* cubic ruthenium aluminide (RuAl) (space group Pm-3m, #221), vacancy-mediated migration of In, on Ru's site, paired with a vacancy of Ru: DFT (r2SCAN) Bader charge of In in the lowest-energy configuration -0.34 e, local magnetic moment on In in the most stable configuration 0 Bohr magnetons, ground-state relaxation volume 7.1 Å3, nearest indium-aluminum separation in the lowest-energy state 2.75 Å, nearest indium-ruthenium separation in the lowest-energy state 2.87 Å
* GaAs(110) surface with every topmost Ga capped by one OH and every topmost As by one H, In atom (in C2H6In; bonded to 2 C, and to 2 O of the surface) of the adsorbed product of the step O-H* + InMe3 → O-InMe2* + CH4, coverage 0.74 per nm²: r2SCAN on r2SCAN+rVV10 geometries (remark: the surface is metastable, as it has a lower form; the product may have lower forms) Bader effective charge of indium in the ground state 1.43 e, QTAIM charge of In in the presence of the core hole, including the hole's charge 1.83 e, adsorbate Bader electron gain in the core-hole state (overstates charge transfer) 0.24
* cubic indium phosphide (space group F-43m, #216), C-Si pair (C_P–Si_In), charge 0, atom: In with 1 C at 2.30 Å and 3 P at 2.59 to 2.63 Å, 2.3 Å from the defect: DFT (r2SCAN) ground-state partial charge on indium from Bader analysis 0.90 e, change in In Bader charge relative to the perfect crystal 0.08 e
* tetragonal Ta₄N₃ (space group I4/mmm, #139), substitutional In impurity at the Ta site, vacancy-ordered rock-salt structure, the lowest of the inequivalent sites: DFT (r2SCAN) QTAIM atomic charge q(In) 1.03 e, local magnetic moment on In 0 Bohr magnetons, V_rel 4.1 Å3, shortest In-N interatomic distance 2.28 Å, shortest In-Ta interatomic distance 2.81 Å
* In_Ru substitutional defect in amorphous Ru₅₀Ti₅₀, mean over sites: DFT (r2SCAN) (remark: a learned potential made the glass) electrons lost by In according to Bader charge analysis -0.39 e, Bader region volume of the In atom 19.4 Å3, magnetic moment of In 0 Bohr magnetons, separation of the indium atom from its closest neighbor 2.65 Å
* excess In atom in non-crystalline Y₂O₃, charge +1, mean over cells: DFT (r2SCAN) (remark: a learned potential made the glass) Bader charge of In at the start of migration 0.66 e, total spin moment at the initial state (IS) of the hop 0.0 Bohr magnetons, d_min(In–X), X = any atom, migration initial state 2.15 Å, distortion energy of the amorphous matrix in the initial state of migration 1.62 eV
* hydroxylated bixbyite In₂O₃(111) substrate with 3.4 × 10¹⁴ bridging OH groups/cm², surface In atom (bonded to 5 O, and to Cl of the adsorbate; 1.3 Å below the adsorbate-free surface's top heavy atom) beside reacted HfCl4 (split into Cl3Hf (on In and O) and Cl (on In)), coverage 0.56 per nm²: r2SCAN on r2SCAN+rVV10 geometries (remark: other products may be lower) Bader effective charge of indium in the ground state 1.87 e, QTAIM charge of In in the presence of the core hole, including the hole's charge 2.29 e
* cubic AlOs (space group Pm-3m, #221), substitutional In impurity at the Os site: DFT (r2SCAN) QTAIM atomic charge q(In) -0.21 e, local magnetic moment on In 0 Bohr magnetons, V_rel 7.6 Å3, shortest In-Al interatomic distance 2.75 Å, shortest In-Os interatomic distance 2.97 Å